Simulation summary

Q: What does r2SCAN give for orthorhombic GaZn2Y6 in Immm?
A: The ħω_p (intraband, unscreened) is 1.69 eV, the lowest bare plasma energy over all polarisations is 1.39 eV, the position of the lowest plasmon resonance is 12.70 eV, the −ε′/ε″ (633 nm) is 0.36, the solar absorptance of an opaque sample is 42 % and the daylight transmission at 10 nm thickness is 32 %.

Task: estimate the r2SCAN result for monoclinic TbP5O14 in P21/c.
Answer: average Tb Bader charge 2.43 e, average P Bader charge 3.89 e and average O Bader charge -1.56 e

Q: What does r2SCAN shifted to the HSE06 gap give for orthorhombic ThCs2F6 in Immm?
A: The refractive index along the a axis at 589 nm is 1.50, the n_b(589 nm) is 1.51 and the RI at 589 nm (along c) is 1.51.
Experiment gives ThCs2F6 (phase not stated) a refractive index of 1.506 (at 589 nm, greatest principal value).

Task: estimate the r2SCAN result for monoclinic Ga2V8P in C2/m.
Answer: 3d orbital population per V atom (occupied states) 4.0, occupied V 3d band centre relative to E_F -1.55 eV, 4s orbital population per Ga atom (occupied states) 1.2, occupied Ga 4s band centre relative to E_F -7.31 eV, 4p orbital population per Ga atom (occupied states) 2.7 and occupied Ga 4p band centre relative to E_F -2.94 eV